Computed values

Crystal & System & Functional & Remark & Result \\
\hline
(101)-oriented α-cristobalite SiO₂ with a single-silanol surface concentration of 4.9 × 10¹⁴ cm⁻² & C atom (in a molecule with no bond to the surface; bonded to O and 2 C) of intact adsorbed acetone, surface coverage 0.61 nm⁻² & HSE06 ΔSCF on r²SCAN+rVV10 geometries & its lab check passed, but had no case like this; less sure, as electrons probably drifted into a level that the hole pulls down & C 1s XPS peak position on a binding-energy scale zeroed at the adsorbate-free surface's vacuum level and calibrated with one measured line 294.32 eV \\
the aqueous cleavage of the Si-P bond of SiH2(OH)-PH2 (a cluster model of phosphorus-doped silicon) by HF2⁻ & 3 further explicit waters, etchant at 1 mol/L, associative path & DLPNO-CCSD(T)/CBS//B3LYP-D4 plus ωB97M-V/SMD solvation & this method missed its lab check; no saddle was found, so a constrained structure stands in for it & G(TS1) − G(separated reactants) for Si–F formation at 25 °C 53.5 kJ mol⁻¹ \\
an isolated pair of neutral Ge and Rb atoms & lowest electronic state found, head-on collision, by centre-of-mass energy & scalar-relativistic MP2 & not checked against measurements & distance of closest approach at 1000 eV 0.612 Å; distance of closest approach at 3000 eV 0.4268 Å \\
amorphous multicomponent oxide with In, Ga and Zn cations in a mole ratio of 1:2:1 & Zn atom (bonded to 4 O at 1.91 to 2.10 Å), sample 4, generated by quenching, no defect introduced & LAK on r²SCAN geometries & such values missed their lab check; a learned potential made the glass & ⁶⁷Zn quadrupolar coupling constant C_Q -26.6 MHz \\
HF-mediated Ge–O bond scission in the GeO₂ model cluster GeCl(OH)₂-OGeH₃ in water & 1 M etchant, 3 more waters treated explicitly, associative channel & LC-ωPBE-D3(BJ)/SMD//B3LYP-D4 & this method missed its lab check & Gibbs free energy of the product complex relative to the separated reactants at 25 °C 14.3 kJ mol⁻¹ \\
Si (silicon) & Zn_Si–Zn_Si, charge -1, spin 1/2, about C2h symmetry, nucleus: Zn with 3 Si at 2.33 to 2.38 Å and 1 Zn at 2.87 Å, part of the defect, 2.38 Å from the atom with the most spin, mean of 2 alike & DFT-HSE06 & probably depends on the cell's size; the isotropic part lacks core polarization & isotropic hyperfine coupling constant of ⁶⁷Zn -15.4 MHz; ⁶⁷Zn dipolar hyperfine coupling T (A∥ = a_iso + 2T) 6.07 MHz \\
bare W(110) surface & ordered monolayer of the amine C10H6F17N (R-NH2 → RNH2*, R = 1H,1H,2H,2H-perfluorodecyl), molecules packed at 2.83 per nm², 1 to a cell & rev-vdW-DF2 & not checked against measurements & per-molecule reaction energy ΔEr (from the uncoated surface and gaseous reactant, ΔEr < 0 favorable) -1.99 eV; ΔE_rxn per unit area (vs uncoated surface + gas, negative if exothermic) -5.6 eV/nm²; Φ_bare 5.08 eV \\
tetragonal (P42/nmc) HfO2 with Cr on 6.25% of the cation sites and compensating vacancies on 1.56% of the O sites & stress-free, one quasi-random Hf30Cr2O63 cell & r²SCAN+rVV10 & not checked against measurements; the tetragonal cell is distorted, and is tetragonal only on average & short lattice constant of the pseudocubic cell 5.049 Å; second-longest pseudocubic lattice parameter 5.064 Å; maximum pseudocubic lattice parameter 5.206 Å \\
Mg on the Al site at the 180° domain boundary on the (101̄0) plane in wurtzite AlN & IDB* zigzag wall, q = -1, 185 Å² of wall per defect & r²SCAN+rVV10 & - & shortest bond length of Mg at its most favourable position at the domain wall 2.00 Å; Bader atomic charge of Mg in the minimum-energy configuration at the domain wall 1.69 e; shortest Mg bond length in the preferred domain 2.02 Å; QB(Mg), lower-energy domain 1.69 e \\
gaseous RhO(OH) & name: hydroxooxorhodium & ωB97X-D3(BJ) & - & ZPVE 0.421 eV \\
clean Cu(111) surface & HfCl4 adsorbed, cell footprint 0.88 nm² & transition-state theory on optB88-vdW//r²SCAN+rVV10 & not checked against measurements & Arrhenius activation energy of molecular desorption at 250 °C 0.67 eV; lg(k_des/s⁻¹), molecular desorption, T = 150 °C 8.5; lg(k_des/s⁻¹), molecular desorption, T = 250 °C 10.1; lg(k_des/s⁻¹), molecular desorption, T = 350 °C 11.1; lg(k_des/s⁻¹), molecular desorption, T = 450 °C 11.8 \\
amorphous In-Ga-Zn oxide (In:Ga:Zn = 5:1:6) & O atom (bonded to 2 In and 2 Zn; 3.46 Å from the defect) at interstitial H (charge +1; as a hydroxyl; nearest metals Zn at 2.6 Å, Ga at 2.7 Å, Zn at 2.8 Å, Zn at 2.8 Å and In at 2.9 Å) & LAK on r²SCAN geometries & such values missed their lab check; a learned potential made the glass; the sign means little, as η is near 1 & C_Q (e²qQ/h) of ¹⁷O -1.51 MHz \\
thiophene adsorbed on bare Ru(0001) & molecularly adsorbed at 0.99 per nm² & vdW-DF2 & at best metastable, as a reacted form is lower in r2SCAN+rVV10 & shortest S_ads–Ru_surf bond distance 2.45 Å \\
clean (100) surface of TiN & reaction [C4H10O3P]* + Mo(PhEt)2 → [C4H10O3P]Mo(PhEt)* + PhEt (Mo(PhEt)2 = bis(ethylbenzene)molybdenum) at a full inhibitor layer of butylphosphonic acid (bound by BuPO3H2 → PC4H10O3* + ½ H2; 5.6 per nm²), in-plane cell area 1.78 nm², pressure of the gas 10 Pa & transition-state theory on rev-vdW-DF2//r²SCAN+rVV10 & not checked against measurements; from a constrained structure, not a true saddle; the final products' energy is unknown; with estimated vibrations & base-10 logarithm of the per-site net rate in s⁻¹ at 150 °C, assuming no competing reactions -101.8; base-10 logarithm of the per-site net rate in s⁻¹ at 250 °C, assuming no competing reactions -82.7; base-10 logarithm of the per-site net rate in s⁻¹ at 350 °C, assuming no competing reactions -69.7 \\
capture of a free electron by vapor-phase Mo(C₂H₄)(CO)₅ with dissociation to Mo(CO)₅⁻ + C₂H₄ & - & r²SCAN-D4//ωB97X-D3(BJ) & not checked against measurements & thermochemical threshold at 0 K -0.95 eV \\
In on the Al site at the 180° domain boundary on the (101̄0) plane in wurtzite AlN & inversion boundary IDB* with zigzag structure, defect with q = 0, periodic wall area 93 Å² per defect, wall moved without bending & r²SCAN+rVV10 & not checked against measurements & energy barrier for the domain wall to step through the defect in the easier direction 3.341 eV; activation energy of the single wall step that crosses the defect, taken in the harder direction 3.420 eV; overall migration barrier of the domain wall past the defect in the easier direction 3.504 eV; overall activation energy for the domain wall to cross the defect, harder direction 3.511 eV; ΔE‡ for motion of the undefected domain wall, same area of wall 3.109 eV \\